Relaxed structures from a DFT study of an O vacancy near the interface of HfO2/SiO2 on Si(001) (model 2)

They can include metastable forms and reference structures, such as a clean host or a free molecule. Learned potentials proposed many of the starting structures, and made any amorphous part.

A periodic cell (H4Hf33O129Si122, charge +2), relaxed in r2SCAN:
288
Lattice="10.8885 0 0 0 10.8885 0 -0.2638 -0.329 39.0348" pbc="T T T"
O 8.005 8.056 0.171
O 2.787 8.095 0.272
O 2.728 2.622 0.358
Si 7.487 1.73 0.63
Si 9.087 9.23 0.562
Si 9.081 3.526 0.747
Si 1.684 6.942 0.66
Si 6.893 6.963 0.691
Si 1.657 1.466 0.793
Si 3.777 3.775 0.85
Si 3.887 9.227 0.757
Si 5.539 2.583 1.825
Si 10.823 8.086 1.769
Si 8.089 5.312 1.905
Si 10.845 2.58 1.989
Si 8.15 10.821 2.023
Si 2.653 5.359 2.125
Si 5.42 8.09 2.099
Si 2.744 10.767 2.077
Si 9.511 6.696 3.219
Si 4.173 1.263 3.312
Si 6.76 3.969 3.311
Si 1.276 9.388 3.289
Si 9.575 1.19 3.396
Si 1.256 3.983 3.389
Si 4.082 6.678 3.422
Si 6.759 9.497 3.398
Si 2.729 2.614 4.647
Si 8.162 8.058 4.636
Si 8.15 2.598 4.658
Si 5.425 5.29 4.729
Si 10.801 5.36 4.699
Si 2.658 8.051 4.676
Si 0.003 10.722 4.742
Si 5.409 10.807 4.769
Si 1.383 1.233 6.026
Si 9.472 3.965 6.047
Si 1.318 6.688 6.043
Si 6.8 6.687 6.02
Si 6.801 1.269 6.068
Si 4.048 3.952 6.074
Si 4.017 9.407 6.052
Si 9.499 9.379 6.067
Si -0.012 2.591 7.362
Si 5.432 2.607 7.425
Si 2.674 5.327 7.403
Si 8.123 5.324 7.404
Si -0.026 8.026 7.42
Si 5.402 8.027 7.372
Si 2.686 10.763 7.425
Si 8.134 10.762 7.406
Si 4.07 1.225 8.75
Si 9.51 1.24 8.74
Si 1.322 3.95 8.748
Si 6.763 9.376 8.739
Si 6.779 3.979 8.791
Si 4.04 6.684 8.765
Si 9.496 6.66 8.757
Si 1.319 9.396 8.78
Si 2.706 2.591 10.078
Si 8.186 2.623 10.12
Si -0.059 5.286 10.111
Si 5.391 5.323 10.134
Si 2.685 8.044 10.147
Si 8.131 8.017 10.097
Si 5.409 10.733 10.092
Si 10.807 10.73 10.112
Si 1.312 1.224 11.376
Si 6.811 1.205 11.384
Si 4.052 3.926 11.475
Si 1.276 6.653 11.454
Si 6.785 6.669 11.473
Si 4.064 9.412 11.504
Si 9.447 9.365 11.501
Si 9.521 3.969 11.562
Si 2.622 -0.091 12.769
Si 5.478 2.522 12.75
Si 0.065 2.553 12.826
Si 2.641 5.293 12.783
Si 5.485 8.065 12.835
Si 8.087 10.768 12.828
Si 8.078 5.313 12.909
Si 10.783 7.968 12.853
Si 4.083 6.642 14.04
Si 9.54 1.194 14.12
Si 4.005 1.284 14.089
Si 1.294 9.377 14.105
Si 6.756 3.833 14.231
Si 1.405 3.896 14.256
Si 9.374 6.704 14.335
Si 6.711 9.507 14.3
Si 4.999 4.926 15.316
Si 2.888 8.171 15.299
Si 3.425 3.15 15.426
Si 10.534 4.945 15.387
Si 8.393 2.66 15.522
Si 10.681 10.545 15.459
Si 4.918 10.554 15.511
Si 8.316 8.468 15.663
O 9.437 3.854 15.915
O 3.922 9.303 15.89
O 9.543 9.488 16.043
H 0.432 0.285 16.65
O 2.241 7.359 16.559
H 5.297 5.287 16.734
O 0.337 5.405 16.776
O 8.04 1.886 16.933
O 5.098 0.387 16.985
O 3.825 2.726 17.005
O 7.595 8.285 17.17
Si 1.236 6.511 17.453
Si 4.657 1.666 17.883
O 0.182 7.585 18.078
Si 7.593 1.429 18.41
O 2.102 5.637 18.521
O 7.619 10.672 18.511
O 6.078 2.023 18.631
Si 7.604 9.071 18.575
O 3.579 1.413 19.109
O 4.049 7.279 19.082
O 4.126 9.849 19.385
Si 10.442 7.904 19.5
O 8.871 8.458 19.466
O 8.61 1.98 19.557
O 6.388 8.525 19.554
Si 3.096 6.102 19.677
Si 4.796 8.467 19.861
Si 3.647 0.261 20.194
O 4.091 4.978 20.256
O 10.087 6.52 20.317
O 0.548 8.807 20.339
O 6.659 5.802 20.588
O 10.459 3.607 20.701
Si 9.636 2.196 20.796
O 10.708 0.936 20.865
O 2.098 6.6 20.878
O 2.264 -0.173 20.984
Si 5.398 5.019 21.204
Hf 8.187 6.876 21.21
O 4.616 0.636 21.422
O 4.283 8.329 21.423
O 5.683 3.503 21.663
Hf 2.012 8.465 21.662
Hf 0.042 5.206 21.781
Si 0.979 0.453 21.867
O 7.019 10.509 21.876
O 8.839 2.116 22.23
O 9.075 8.726 22.256
O 9.032 5.669 22.404
Si 5.636 0.194 22.548
O 6.779 7.901 22.492
O 5.048 5.666 22.738
Si 7.622 9.279 22.74
O 0.715 9.964 22.736
O 1.451 1.628 22.839
O 0.577 7.268 22.906
O 1.897 4.915 23.023
O 10.572 3.92 23.341
Hf 4.905 7.653 23.514
O 2.906 8.089 23.492
O 5.932 1.444 23.55
Hf 5.377 3.54 23.583
O 5.271 9.919 23.663
Hf 10.393 8.697 23.882
Hf 8.993 2.943 23.986
Hf 1.454 3.165 24.089
O 3.574 2.958 24.262
O 7.202 3.821 24.323
O 7.846 9.727 24.294
Hf 1.968 6.433 24.37
O 9.015 7.429 24.811
O 10.579 2.15 25.235
O 3.794 6.46 25.161
O 6.132 7.428 25.18
Hf 6.446 0.237 25.323
O 8.095 1.645 25.441
O 0.772 5.056 25.409
O 10.692 10.034 25.425
O 0.672 7.651 25.551
O 5.231 4.348 25.808
O 9.079 4.259 25.989
Hf 10.012 6.098 26.011
O 1.861 2.976 26.106
O 5.676 1.903 26.18
Hf 7.707 8.373 26.151
Hf 9.649 0.608 26.418
Hf 3.829 2.792 26.35
Hf 7.088 3.421 26.43
O 5.379 10.042 26.501
Hf 5.179 6.267 26.674
O 8.032 10.292 26.676
Hf 0.11 3.46 27.02
Hf 0.964 9.168 27.04
O 9.155 7.455 27.328
O 2.879 8.989 27.293
O 3.331 1.111 27.406
O 6.8 5.089 27.557
O 6.492 7.704 27.662
O 9.638 2.097 27.847
O 10.693 5.35 27.836
O -0.016 -0.168 27.95
O 3.783 3.722 28.16
O 3.857 6.386 28.22
Hf 4.356 10.305 28.215
O 7.107 2.596 28.453
O 1.029 2.568 28.56
O 0.768 7.877 28.564
O 6.449 10.29 29.11
Hf 2.942 2.148 29.202
Hf 9.991 6.828 29.181
Hf 2.702 7.934 29.375
Hf 7.102 4.442 29.494
O 4.596 8.621 29.522
O 2.533 10.049 29.489
O 4.575 0.99 29.592
Hf 10.597 1.304 29.598
Hf 6.515 8.168 29.579
O 8.902 5.186 29.785
Hf 6.547 1.242 29.881
Hf 4.078 5.05 29.856
O 6.049 6.147 29.965
O 8.678 8.284 29.957
O 5.435 3.435 30.236
O 8.538 0.709 30.315
O 2.652 3.711 30.542
O 1.678 1.326 30.589
O 2.801 6.31 30.626
O -0.105 10.417 30.803
O -0.16 6.316 30.978
O 10.556 2.741 31.129
O 1.797 8.348 31.294
Hf 8.96 9.908 31.252
O 7.686 3.572 31.378
Hf 1.947 10.296 31.393
Hf 9.734 4.549 31.599
O 6.927 9.029 31.637
Hf 1.658 2.827 32.091
O 4.845 5.074 32.143
O 3.842 10.455 32.074
O 5.919 1.19 32.175
Hf 5.875 3.303 32.311
Hf 1.473 6.565 32.303
O 3.778 2.387 32.39
O 0.796 4.583 32.54
Si 4.362 0.9 32.774
O 5.078 7.657 32.814
O 1.514 0.748 33.041
Si 6.42 8.425 32.991
O 8.93 10.162 33.218
O 8.936 5.208 33.269
Si 4.566 6.154 33.332
O 3.012 6.281 33.573
O 0.387 7.571 33.593
O 6.182 3.374 34.222
O 7.296 8.499 34.285
O 3.794 0.794 34.35
O 1.781 2.723 34.437
Si 2.182 1.078 34.498
O 5.636 5.9 34.511
Si 8.575 9.562 34.681
Si 9.228 5.023 34.854
O 10.259 3.765 35.016
Si -0.044 7.588 35.14
Si 6.288 4.592 35.267
O 9.866 8.871 35.335
O 9.918 6.315 35.503
Si 0.879 3.585 35.577
O 7.838 4.809 35.64
O 1.44 0.414 35.755
O 1.615 4.967 35.819
O 7.899 10.465 35.82
O 1.258 7.551 36.108
O 5.394 4.374 36.558
O 9.839 0.883 36.784
Si 1.913 6.226 36.813
O 0.86 2.652 36.881
O 3.532 6.309 36.947
Si 0.536 1.062 36.985
Si 8.538 0.03 37.27
Si 4.647 5.329 37.633
O 7.404 0.867 38.068
O 1.142 5.94 38.209
O 9.085 9.677 38.158
O 0.967 0.444 38.389
H 9.203 3.516 38.375
O 5.781 6.18 38.39
O 3.881 4.272 38.539
H 4.237 9.485 38.569

A periodic cell (H4Hf33O129Si122), relaxed in r2SCAN:
288
Lattice="10.8885 0 0 0 10.8885 0 -0.2638 -0.329 39.0348" pbc="T T T"
O 8.003 7.971 0.197
O 2.785 8.034 0.297
O 2.723 2.547 0.352
Si 9.089 9.152 0.541
Si 7.488 1.625 0.566
Si 1.685 6.869 0.637
Si 1.641 1.385 0.733
Si 9.067 3.444 0.708
Si 6.882 6.884 0.694
Si 3.778 3.698 0.825
Si 3.891 9.161 0.754
Si 5.543 2.498 1.794
Si 10.822 8.01 1.756
Si 8.084 5.226 1.893
Si 10.836 2.506 1.952
Si 8.151 10.748 2.003
Si 2.653 5.284 2.106
Si 5.418 8.023 2.104
Si 2.73 10.706 2.054
Si 9.504 6.623 3.205
Si 4.162 1.199 3.291
Si 6.749 3.89 3.293
Si 1.268 9.323 3.272
Si 9.566 1.129 3.374
Si 1.246 3.912 3.362
Si 4.069 6.611 3.415
Si 6.757 9.437 3.39
Si 8.143 2.533 4.648
Si 2.72 2.552 4.63
Si 8.156 7.993 4.625
Si 5.419 5.223 4.716
Si 10.796 5.291 4.684
Si 2.647 7.99 4.669
Si -0.005 10.662 4.725
Si 5.399 10.747 4.756
Si 1.373 1.174 6.014
Si 9.463 3.905 6.038
Si 1.304 6.627 6.035
Si 6.79 6.626 6.01
Si 4.008 9.349 6.045
Si 6.789 1.21 6.061
Si 4.036 3.892 6.064
Si 9.491 9.321 6.057
Si -0.02 2.535 7.356
Si 5.422 2.552 7.421
Si 2.667 5.272 7.397
Si 8.115 5.269 7.4
Si -0.039 7.969 7.416
Si 5.394 7.97 7.367
Si 2.677 10.708 7.419
Si 8.124 10.705 7.4
Si 9.498 1.189 8.736
Si 1.311 3.9 8.745
Si 6.752 9.324 8.738
Si 4.057 1.174 8.75
Si 6.768 3.929 8.788
Si 4.03 6.631 8.766
Si 9.478 6.612 8.762
Si 1.308 9.341 8.775
Si 2.697 2.548 10.08
Si 8.175 2.575 10.12
Si -0.068 5.241 10.111
Si 5.386 5.278 10.139
Si 2.675 7.996 10.149
Si 8.112 7.97 10.111
Si 5.399 10.684 10.093
Si 10.795 10.677 10.108
Si 1.3 1.174 11.369
Si 6.798 1.162 11.387
Si 4.044 3.887 11.482
Si 1.263 6.611 11.46
Si 6.763 6.63 11.499
Si 9.433 9.323 11.51
Si 4.054 9.364 11.51
Si 9.507 3.929 11.562
Si 0.051 2.505 12.814
Si 5.471 2.482 12.759
Si 2.633 5.258 12.792
Si 8.068 10.728 12.84
Si 2.617 10.759 12.768
Si 8.077 5.281 12.925
Si 10.771 7.93 12.865
Si 5.453 8.024 12.874
Si 3.996 1.243 14.096
Si 9.521 1.168 14.122
Si 4.035 6.613 14.097
Si 1.287 9.348 14.103
Si 1.394 3.844 14.237
Si 6.748 3.801 14.238
Si 6.693 9.474 14.325
Si 9.367 6.679 14.363
Si 4.985 4.885 15.325
Si 3.41 3.11 15.431
Si 10.552 4.914 15.385
Si 2.834 8.153 15.37
Si 8.39 2.642 15.538
Si 4.898 10.529 15.547
Si 10.675 10.523 15.452
Si 8.302 8.451 15.701
O 9.44 3.838 15.909
O 3.899 9.278 15.911
O 9.552 9.458 16.032
H 0.437 0.271 16.631
O 2.114 7.439 16.644
H 5.29 5.231 16.744
O 0.44 5.327 16.735
O 8.044 1.874 16.937
O 5.067 0.385 16.999
O 3.805 2.702 17.002
O 7.573 8.301 17.183
Si 1.198 6.466 17.529
Si 4.651 1.668 17.915
O 0.038 7.367 18.201
Si 7.604 1.439 18.438
O 7.57 10.69 18.503
O 6.084 2.05 18.614
O 2.13 5.613 18.55
Si 7.58 9.08 18.613
O 3.581 1.46 19.145
O 3.922 7.386 19.091
O 8.89 8.581 19.439
O 4.14 9.923 19.405
O 8.649 2.005 19.543
O 6.329 8.524 19.515
Si 10.354 7.891 19.604
Si 3.074 6.156 19.726
Si 4.756 8.516 19.887
Si 3.626 0.301 20.239
O 4.158 5.113 20.276
O 0.569 8.777 20.314
O 9.975 6.578 20.547
O 10.461 3.765 20.592
O 6.764 5.806 20.741
Si 9.643 2.356 20.809
O 2.024 6.565 20.921
O 2.225 -0.14 20.974
O 10.729 1.111 20.99
Si 5.424 5.09 21.282
O 4.255 8.35 21.442
O 4.588 0.666 21.469
O 5.633 3.548 21.674
Hf 8.255 6.711 21.661
Hf 1.954 8.492 21.735
Hf 0.219 5.224 21.837
O 6.994 10.464 21.755
Si 1.006 0.523 21.935
O 8.767 2.377 22.185
O 9.103 8.65 22.252
Si 5.681 0.205 22.524
O 6.813 7.936 22.633
Si 7.689 9.333 22.698
O 0.674 10.003 22.723
O 9.164 5.443 22.777
O 5.082 5.729 22.8
O 1.636 1.579 22.937
O 0.566 7.344 22.979
O -0.052 3.714 23.103
O 2.007 5.013 23.116
O 6.053 1.473 23.472
O 2.913 8.169 23.54
Hf 5.428 3.526 23.611
Hf 4.912 7.697 23.623
O 5.359 9.962 23.677
Hf 9.086 3.236 23.939
Hf 10.379 8.832 24.042
Hf 1.585 3.192 24.128
O 8.066 9.979 24.137
O 3.659 2.87 24.271
O 7.213 3.943 24.312
Hf 1.959 6.542 24.483
O 8.948 7.655 24.928
Hf 6.629 0.33 25.247
O 10.704 2.343 25.225
O 3.818 6.52 25.194
O 8.224 1.796 25.3
O 0.648 5.176 25.338
O 6.141 7.477 25.274
O 0.018 10.212 25.467
O 0.642 7.786 25.617
O 5.255 4.365 25.836
O 9.099 4.404 25.926
O 5.783 1.927 26.108
O 1.983 3.269 26.143
Hf 9.958 6.285 26.072
Hf 9.756 0.778 26.358
Hf 3.909 2.777 26.354
Hf 7.166 3.479 26.437
Hf 7.539 8.508 26.402
O 5.656 10.003 26.454
O 8.174 10.436 26.596
Hf 5.203 6.28 26.76
Hf 0.132 3.644 26.991
O 3.053 8.901 27.213
Hf 1.142 9.416 27.19
O 3.337 1.044 27.261
O 9.009 7.503 27.43
O 6.883 5.148 27.522
O 9.586 2.283 27.757
O 10.694 5.492 27.838
O 6.374 7.734 27.826
O -0.013 0.037 27.957
Hf 4.468 10.234 28.146
O 3.851 3.641 28.182
O 3.779 6.33 28.203
O 7.057 2.647 28.425
O 0.987 2.639 28.482
O 0.751 7.978 28.511
Hf 2.851 2.082 29.1
O 6.432 10.318 29.082
Hf 9.959 6.979 29.24
O 2.347 10.054 29.23
Hf 2.73 7.874 29.321
O 4.506 0.961 29.475
Hf 7.099 4.473 29.5
Hf 10.482 1.416 29.579
O 4.542 8.671 29.592
O 8.875 5.303 29.765
Hf 6.454 1.275 29.869
Hf 4.062 4.982 29.859
O 5.913 6.052 29.86
Hf 6.494 8.147 29.893
O 8.653 8.421 29.954
O 8.472 0.894 30.302
O 5.455 3.381 30.258
O 1.578 1.364 30.511
O 2.64 3.634 30.481
O 2.751 6.259 30.573
O 10.672 10.506 30.711
O -0.182 6.4 31.006
O 10.518 2.859 31.089
O 1.81 8.359 31.214
Hf 1.811 10.316 31.238
Hf 8.801 10.066 31.289
O 7.676 3.733 31.419
Hf 9.701 4.659 31.601
O 6.85 9.395 31.648
O 3.689 10.615 31.838
Hf 1.626 2.847 32.042
O 5.843 1.263 32.102
O 4.82 5.11 32.138
Hf 5.862 3.372 32.327
Hf 1.514 6.594 32.289
O 3.719 2.458 32.445
O 0.832 4.62 32.52
Si 6.823 7.93 32.575
Si 4.291 0.931 32.679
O 5.196 7.748 32.875
O 1.405 0.73 32.956
O 9.043 10.282 33.237
O 8.997 5.208 33.335
Si 4.624 6.287 33.295
O 3.053 6.386 33.542
O 0.412 7.54 33.608
O 7.595 8.295 34.005
O 3.708 0.703 34.246
O 6.248 3.336 34.24
Si 2.105 1.007 34.401
O 1.713 2.657 34.423
O 5.588 5.851 34.531
Si 8.604 9.448 34.565
Si 9.238 5.042 34.911
O 10.232 3.755 35.108
Si -0.021 7.586 35.145
Si 6.299 4.581 35.249
O 9.941 8.896 35.328
Si 0.865 3.519 35.579
O 9.96 6.313 35.575
O 1.392 0.338 35.687
O 7.833 4.848 35.682
O 1.651 4.879 35.836
O 7.873 10.277 35.778
O 1.293 7.509 36.12
O 5.425 4.313 36.566
O 9.805 0.788 36.774
Si 1.921 6.167 36.785
Si 0.507 0.972 36.92
O 0.842 2.562 36.879
O 3.534 6.253 36.976
Si 8.513 -0.115 37.185
Si 4.652 5.257 37.609
O 7.39 0.729 38.033
O 9.082 9.579 38.147
O 1.149 5.878 38.199
O 0.962 0.362 38.34
H 9.2 3.466 38.351
O 5.758 6.109 38.42
O 3.89 4.197 38.531
H 4.248 9.415 38.571

A periodic cell (H4Hf33O129Si122), relaxed in r2SCAN:
288
Lattice="10.8885 0 0 0 10.8885 0 -0.2638 -0.329 39.0348" pbc="T T T"
O 7.95 8.015 0.168
O 2.734 8.087 0.242
O 2.682 2.593 0.34
Si 9.025 9.202 0.536
Si 7.381 1.672 0.634
Si 1.646 6.909 0.578
Si 6.837 6.908 0.646
Si 1.599 1.434 0.73
Si 8.996 3.474 0.715
Si 3.841 9.205 0.724
Si 3.752 3.745 0.774
Si 10.777 8.046 1.718
Si 5.472 2.557 1.832
Si 10.787 2.547 1.942
Si 8.031 5.271 1.887
Si 2.686 10.744 2.04
Si 8.097 10.783 2.024
Si 2.62 5.334 2.053
Si 5.37 8.052 2.061
Si 9.463 6.665 3.186
Si 4.106 1.232 3.299
Si 6.702 3.945 3.305
Si 1.215 3.96 3.33
Si 1.221 9.357 3.251
Si 9.526 1.168 3.374
Si 4.026 6.65 3.388
Si 6.702 9.456 3.381
Si 2.67 2.595 4.623
Si 8.102 2.575 4.645
Si 2.606 8.027 4.65
Si 8.115 8.026 4.616
Si 5.368 5.273 4.715
Si 10.763 5.332 4.663
Si 10.845 10.696 4.716
Si 5.355 10.777 4.75
Si 1.33 1.212 6.009
Si 9.43 3.947 6.027
Si 1.266 6.665 6.023
Si 6.749 6.666 6.008
Si 3.963 9.383 6.039
Si 9.449 9.359 6.048
Si 6.748 1.244 6.053
Si 3.992 3.932 6.059
Si 5.382 2.59 7.413
Si 10.829 2.574 7.352
Si 2.626 5.312 7.393
Si 8.079 5.307 7.393
Si 5.355 8.011 7.366
Si 10.811 8.006 7.407
Si 2.637 10.747 7.413
Si 8.086 10.743 7.395
Si 4.021 1.211 8.746
Si 9.46 1.226 8.734
Si 1.274 3.938 8.742
Si 6.715 9.363 8.736
Si 6.733 3.965 8.782
Si 3.994 6.668 8.763
Si 9.441 6.651 8.758
Si 1.27 9.378 8.77
Si 2.662 2.586 10.078
Si 8.139 2.613 10.119
Si 5.353 5.314 10.136
Si 10.784 5.28 10.109
Si 2.64 8.034 10.146
Si 8.076 8.008 10.11
Si 5.364 10.723 10.092
Si 10.76 10.715 10.105
Si 1.268 1.21 11.367
Si 6.763 1.199 11.389
Si 4.013 3.924 11.482
Si 1.23 6.648 11.459
Si 6.73 6.665 11.502
Si 4.021 9.401 11.51
Si 9.399 9.361 11.51
Si 9.473 3.967 11.561
Si 2.587 -0.091 12.769
Si 0.019 2.542 12.811
Si 5.44 2.521 12.764
Si 2.601 5.295 12.792
Si 8.035 10.766 12.842
Si 8.047 5.318 12.931
Si 10.74 7.968 12.865
Si 5.419 8.06 12.877
Si 9.49 1.207 14.122
Si 3.967 1.279 14.101
Si 4.001 6.649 14.102
Si 1.258 9.385 14.103
Si 6.721 3.837 14.247
Si 1.366 3.875 14.236
Si 6.664 9.509 14.329
Si 9.342 6.715 14.368
Si 4.954 4.921 15.331
Si 3.383 3.142 15.441
Si 10.532 4.949 15.389
Si 2.803 8.191 15.377
Si 10.648 10.563 15.449
Si 8.368 2.679 15.549
Si 4.872 10.567 15.554
Si 8.277 8.488 15.706
O 9.416 3.878 15.916
O 3.869 9.317 15.915
O 9.526 9.497 16.03
H 0.411 0.313 16.626
H 5.257 5.271 16.748
O 0.441 5.356 16.729
O 2.081 7.489 16.657
O 8.035 1.906 16.948
O 5.042 0.423 17.005
O 3.781 2.735 17.012
O 7.554 8.338 17.189
Si 1.179 6.498 17.539
Si 4.634 1.705 17.927
O 0.006 7.374 18.218
Si 7.591 1.473 18.45
O 7.546 10.724 18.516
O 6.071 2.088 18.617
O 2.121 5.655 18.559
Si 7.568 9.112 18.624
O 3.879 7.458 19.111
O 3.576 1.506 19.169
O 8.89 8.631 19.436
O 4.174 9.983 19.434
O 6.324 8.533 19.523
O 8.636 2.042 19.557
Si 10.334 7.913 19.622
Si 3.059 6.205 19.738
Si 4.752 8.559 19.909
Si 3.624 0.346 20.265
O 4.165 5.178 20.274
O 0.569 8.785 20.321
O 10.457 3.815 20.589
O 9.948 6.604 20.572
Si 9.636 2.408 20.818
O 6.772 5.806 20.787
O 2.011 6.582 20.946
O 2.212 -0.11 20.972
O 10.717 1.159 21.007
Si 5.406 5.124 21.308
O 4.562 0.708 21.517
O 4.255 8.386 21.464
O 5.559 3.572 21.693
Hf 8.252 6.714 21.717
O 6.97 10.479 21.725
Hf 0.24 5.257 21.842
Hf 1.941 8.526 21.759
Si 0.998 0.556 21.941
O 8.764 2.457 22.196
O 9.105 8.649 22.238
Si 5.688 0.236 22.533
O 6.823 7.973 22.666
Si 7.707 9.375 22.674
O 0.658 10.032 22.718
O 9.19 5.456 22.832
O 5.072 5.771 22.82
O 1.647 1.601 22.942
O 0.558 7.376 23.002
O -0.008 3.732 23.087
O 2.034 5.038 23.151
O 6.091 1.506 23.471
Hf 5.402 3.529 23.631
Hf 4.917 7.729 23.649
O 2.915 8.21 23.563
O 5.398 10.002 23.703
Hf 9.113 3.337 23.938
Hf 1.617 3.207 24.144
Hf 10.349 8.882 24.065
O 8.161 10.089 24.055
O 3.679 2.789 24.325
O 7.194 3.998 24.285
Hf 1.946 6.575 24.497
O 8.932 7.746 25.021
Hf 6.696 0.377 25.234
O -0.127 2.42 25.224
O 3.807 6.536 25.194
O 8.268 1.866 25.283
O 6.136 7.509 25.312
O 0.638 5.232 25.376
O 0.076 10.262 25.442
O 0.639 7.833 25.645
O 5.207 4.351 25.871
O 9.086 4.489 25.933
O 5.831 1.933 26.154
O 2.051 3.347 26.164
Hf 9.956 6.347 26.151
Hf 9.81 0.836 26.299
Hf 3.92 2.707 26.427
Hf 7.166 3.594 26.403
O 5.712 10.019 26.448
Hf 7.472 8.548 26.5
O 8.219 10.471 26.544
Hf 5.145 6.271 26.776
Hf 0.226 3.712 27.045
O 3.096 8.732 27.246
Hf 1.206 9.417 27.183
O 3.327 0.925 27.253
O 6.829 5.221 27.546
O 8.93 7.526 27.529
O 9.735 2.326 27.697
O 0.074 0.057 27.896
O -0.18 5.546 27.888
O 6.217 7.752 27.874
Hf 4.497 10.073 28.138
O 7.24 2.78 28.305
O 3.868 3.443 28.338
O 3.808 6.151 28.272
O 0.721 8.003 28.499
O 1.117 2.717 28.551
O 6.467 10.074 29.056
Hf 2.883 1.822 29.173
O 2.31 10.034 29.193
Hf 9.912 7.091 29.33
Hf 2.701 7.668 29.282
O 4.618 0.8 29.427
Hf 6.616 1.239 29.546
Hf 10.503 1.358 29.454
Hf 7.158 4.471 29.529
O 8.617 0.701 29.591
O 4.424 8.581 29.668
O 8.879 5.391 29.755
Hf 6.364 8.094 29.93
Hf 4.117 4.735 30.023
O 5.92 6.004 30.009
O 8.506 8.367 30.145
O 5.646 3.167 30.264
O 1.49 1.215 30.5
O 2.694 5.991 30.546
O 2.918 3.205 30.842
O 10.491 10.445 30.809
O -0.171 6.383 31.025
O 10.483 2.792 31.07
O 1.788 8.18 31.098
Hf 1.623 10.151 31.184
Hf 8.504 10.282 31.234
O 7.836 3.777 31.379
O 7.065 1.104 31.473
Hf 9.699 4.658 31.582
O 6.675 9.274 31.656
Hf 1.391 2.671 32.04
O 3.411 10.292 32
O 4.93 4.753 32.133
Hf 6.134 2.835 32.3
Hf 1.538 6.489 32.285
O 0.815 4.532 32.509
O 5.264 7.508 32.558
O 1.205 0.68 32.924
O 4.815 1.441 32.878
Si 4.741 6.045 33.141
Si 5.92 8.94 33.084
Si 4.32 -0.061 33.216
O 8.832 10.313 33.205
O 9.023 5.298 33.305
O 3.171 6.228 33.407
O 0.512 7.563 33.594
O 6.508 3.324 34.16
O 7.099 8.663 34.191
Si 1.805 0.842 34.424
O 1.707 2.557 34.387
O 5.702 5.826 34.419
O 3.271 0.181 34.512
Si 8.429 9.56 34.58
Si 9.272 5.042 34.868
O 10.256 3.731 35
Si -0.051 7.601 35.09
Si 6.396 4.563 35.165
O 9.736 8.795 35.195
Si 0.885 3.521 35.512
O 0.883 0.341 35.648
O 10.035 6.274 35.551
O 1.656 4.895 35.747
O 7.896 4.874 35.691
O 7.901 10.487 35.815
O 1.261 7.55 36.094
O 5.442 4.324 36.446
Si 1.904 6.186 36.723
O 0.843 2.625 36.856
O 3.524 6.242 36.914
Si 0.324 1.091 36.988
O 9.61 1.079 37.064
Si 8.394 0.028 37.286
Si 4.663 5.239 37.517
O 7.179 0.748 38.107
O 1.144 5.89 38.142
O 9.001 9.671 38.156
O 0.91 0.425 38.331
H 9.103 3.512 38.357
O 3.923 4.16 38.446
O 5.752 6.098 38.355
H 4.204 9.473 38.551
